monoclinic InAl₇Sb₈ [C2] | HSE06 with spin-orbit coupling | E_g(HSE06) − E_g(HSE06+SOC): 0.22 eV